[hybrid DFT (HSE06)] beta-Ga2O3, indium-iron pair (InGa–FeGa), charge 0, spin 5/2, on the Ga site with 6 O at a mean 2.00 Å and the Ga site with 6 O at a mean 2.00 Å, about C1 symmetry, nucleus: Fe with 6 O at 1.94 to 2.12 Å, part of the defect and with the most spin (remark: transition-metal guests' couplings missed their lab check; the orbital term is left out, and may be large): principal ⁵⁷Fe hyperfine value (smallest in size) = -20.8 MHz, principal ⁵⁷Fe hyperfine value (middle in size) = -21.0 MHz, principal ⁵⁷Fe hyperfine value (largest in size) = -21.1 MHz, core-polarization part of the isotropic ⁵⁷Fe hyperfine coupling = -30.0 MHz